Task: estimate the r²SCAN molecular dynamics result for one impact of a neutral 25 eV Ar atom on a-SiO2 with 1.4 free OH/nm² (incident along the normal, aimed at a point 0.1 Å from the middle of the widest gap between the top atoms, on a line that passes 0.78 Å from O 3.4 Å below the top and 1.48 Å from Si 3.7 Å below the top, slab at 0 K, depths below the host's highest atom, negative above it) (remark: the total energy wasn't well conserved; one trajectory, not a mean; a learned potential made the glass).
Answer: E_kin,proj(t = 1.2 fs) 25.03 eV, E_kin,proj(t = 7.1 fs) 24.97 eV, E_kin,proj(t = 13 fs) 24.60 eV, E_kin,proj(t = 19.1 fs) 22.72 eV, E_kin,proj(t = 25.6 fs) 15.52 eV and E_kin,proj(t = 27.1 fs) 13.55 eV

Q: What does r²SCAN molecular dynamics give for one impact of a neutral 5 eV F atom on bare monoclinic HfO2(-111) (incident along the normal, on a line that passes 0.80 Å from O 1.2 Å below the top and 1.59 Å from Hf 1.2 Å below the top, slab at 0 K, depths below the host's highest atom, negative above it) (remark: the total energy wasn't well conserved; one trajectory, not a mean)?
A: The E_kin,proj(t = 59.1 fs) is 0.59 eV, the E_kin,proj(t = 87.6 fs) is 0.65 eV, the E_kin,proj(t = 114.6 fs) is 0.21 eV, the E_kin,proj(t = 144.6 fs) is 0.69 eV, the E_kin,proj(t = 210.6 fs) is 0.08 eV and the E_kin,proj(t = 252.3 fs) is 0.13 eV.

Q: What does r²SCAN molecular dynamics give for one impact of a neutral 15 eV Ar atom on fluorine-terminated silicon (100) in the 2×1 reconstruction (one F at each end of every dimer) (incident along the normal, aimed at a point 0.1 Å from the highest Si atom, on a line that passes 0.59 Å from F 1.5 Å above the top and 0.10 Å from Si at the top, slab at 0 K, depths below the host's highest atom, negative above it) (remark: one trajectory, not a mean)?
A: The E_kin,proj(t = 59.1 fs) is 1.49 eV, the E_kin,proj(t = 99.9 fs) is 0.22 eV, the E_kin,proj(t = 142.4 fs) is 0.41 eV, the E_kin,proj(t = 184.4 fs) is 0.57 eV, the E_kin,proj(t = 253.4 fs) is 0.76 eV and the E_kin,proj(t = 286.4 fs) is 0.75 eV.

Q: What does r²SCAN molecular dynamics give for one impact of a neutral 6.8 eV Xe atom on clean Pt(111) surface (incident at 30° from the normal, on a line that passes 1.75 Å from Pt at the top and 1.50 Å from Pt at the top, slab at 0 K, depths below the host's highest atom, negative above it) (remark: one trajectory, not a mean)?
A: The E_kin,proj(t = 113.5 fs) is 3.02 eV, the E_kin,proj(t = 149.5 fs) is 2.56 eV, the E_kin,proj(t = 209.5 fs) is 2.96 eV, the E_kin,proj(t = 269.5 fs) is 3.01 eV, the E_kin,proj(t = 299.5 fs) is 2.98 eV and the E_kin,proj(t = 359.5 fs) is 2.92 eV.

Task: estimate the r²SCAN molecular dynamics result for one impact of a neutral 15 eV He atom on clean W(100) surface (incident along the normal, on a line that passes 1.46 Å from W at the top and 1.59 Å from W at the top, slab at 0 K, depths below the host's highest atom, negative above it) (remark: one trajectory, not a mean).
Answer: E_kin,proj(t = 0.5 fs) 14.94 eV, E_kin,proj(t = 2.9 fs) 14.78 eV, E_kin,proj(t = 5.4 fs) 14.38 eV, E_kin,proj(t = 7.9 fs) 13.37 eV, E_kin,proj(t = 10.5 fs) 10.73 eV and E_kin,proj(t = 13.6 fs) 7.94 eV

Task: estimate the r²SCAN molecular dynamics result for one impact of a neutral 35 eV Ar atom on free sheet of graphene (incident along the normal, on a line that passes 1.10 Å from C at the top and 1.11 Å from C at the top, slab at 0 K, depths below the host's highest atom, negative above it) (remark: one trajectory, not a mean).
Answer: E_kin,proj(t = 62.1 fs) 1.29 eV, E_kin,proj(t = 86.9 fs) 1.47 eV and E_kin,proj(t = 110.3 fs) 1.55 eV

Task: estimate the r²SCAN molecular dynamics result for one impact of a neutral 25 eV H atom on clean Mo(110) surface (incident along the normal, aimed at a point 0.1 Å from the highest Mo atom, on a line that passes 0.10 Å from Mo at the top and 1.47 Å from Mo 2.1 Å below the top, slab at 0 K, depths below the host's highest atom, negative above it) (remark: one trajectory, not a mean; leaves out the loss to the electrons, which may be larger).
Answer: E_kin,proj(t = 0.1 fs) 25.64 eV, E_kin,proj(t = 1 fs) 26.81 eV, E_kin,proj(t = 1.9 fs) 27.00 eV, E_kin,proj(t = 2.8 fs) 13.82 eV, E_kin,proj(t = 3.4 fs) 0.41 eV and E_kin,proj(t = 4.3 fs) 23.05 eV

Task: estimate the r²SCAN molecular dynamics result for one impact of a neutral 25 eV Ar atom on rearranged form of amorphous Si3N4 with NH2 and NH (incident along the normal, aimed at a point 0.1 Å from the highest Si atom, on a line that passes 0.60 Å from H 0.7 Å above the top and 0.66 Å from N at the top, slab at 0 K, at the moment of the greatest force on the projectile) (remark: the total energy wasn't well conserved; one trajectory, not a mean; a learned potential made the glass).
Answer: kinetic energy of the projectile 12.80 eV